transition-state theory on RPBE//r2SCAN+rVV10 gives the etch step (*O)ZrF3 + HCl(g) → *OH + ZrClF3(g) (HCl breaking the last Zr-O back bond; once the site has reacted with 2 HF; Zr in place of the reacting Si atom; the site also has a dative bond to *OH) on α-cristobalite SiO2(101) with 4.9 single silanols per nm² (1.63 nm² cell) (remark: r2SCAN+rVV10 missed its lab check on barriers) a log10 of the reaction rate per free site in s⁻¹ from the gas phase at 1 Torr and 25 °C of -14.3, a log10 of the reaction rate per free site in s⁻¹ from the gas phase at 1 Torr and 250 °C of -7.3 and a log10 of the reaction rate per free site in s⁻¹ from the gas phase at 1 Torr and 600 °C of -3.5.
transition-state theory on rev-vdW-DF2//r2SCAN+rVV10 gives the reaction Ge2H6(g) + H* → GeH3* + GeH4(g) (exchange with a surface group; the molecule's Ge atom gives one of its own H atoms to the leaving group, and takes the surface's) at a surface Ge atom on H-covered Ge(111) (1.25 nm² cell) (remark: not checked against measurements) a log10 of the reaction rate per free site in s⁻¹ from the gas at 1 Torr and 300 °C of -7.1, a log10 of the reaction rate per free site in s⁻¹ from the gas at 1 Torr and 400 °C of -5.5, a log10 of the reaction rate per free site in s⁻¹ from the gas at 1 Torr and 500 °C of -4.4, a log₁₀ of the first-order rate constant for reaction from the adsorbed state, in s⁻¹, at 300 °C of 1.9 and a log₁₀ of the first-order rate constant for reaction from the adsorbed state, in s⁻¹, at 400 °C of 3.6.
transition-state theory on rev-vdW-DF2//r2SCAN+rVV10 gives the reaction Si-H* + VCl4 → Si-VCl3* + HCl (ligand exchange on a hydrogen-ended surface) on Si(100)-(2×1):H, one H per surface dimer atom (1.18 nm² supercell) (remark: not checked against measurements) a log10 of the reaction rate per free site in s⁻¹ from the gas at 1 Torr and 100 °C of -9.6, a log10 of the reaction rate per free site in s⁻¹ from the gas at 1 Torr and 200 °C of -7.4, a log10 of the reaction rate per free site in s⁻¹ from the gas at 1 Torr and 300 °C of -5.8, a log10 of the reaction rate per free site in s⁻¹ from the gas at 1 Torr and 400 °C of -4.7, a log₁₀ of the first-order rate constant for reaction from the adsorbed state, in s⁻¹, at 100 °C of -2.6 and a log₁₀ of the first-order rate constant for reaction from the adsorbed state, in s⁻¹, at 200 °C of 0.5.
transition-state theory on r2SCAN+rVV10 predicts that the reaction N-AlMeCl* + N2H4 → N-AlCl(NHNH2)* + CH4 (co-reactant's ligand exchange; following N-H* + AlMe2Cl → N-AlMeCl* + CH4; the grafted Al is bonded to one N and two NH2 of the surface) on (0001)-oriented beta-Si3N4 with surface concentrations of 6.0 NH2/nm2 and 6.0 NH/nm2 (cell area 1.50 nm²) (remark: this method missed its lab check on barriers) has a log10 of the reaction rate per free site (s⁻¹) from the gas phase at 1 Torr and 100 °C of -8.5, a log10 of the reaction rate per free site (s⁻¹) from the gas phase at 1 Torr and 200 °C of -6.5, a log10 of the reaction rate per free site (s⁻¹) from the gas phase at 1 Torr and 300 °C of -5.1, a log10 of the reaction rate per free site (s⁻¹) from the gas phase at 1 Torr and 400 °C of -4.1, a log10 of the first-order rate constant in s⁻¹ for barrier crossing from the adsorbed state at 100 °C of -5.3 and a log10 of the first-order rate constant in s⁻¹ for barrier crossing from the adsorbed state at 200 °C of -1.8.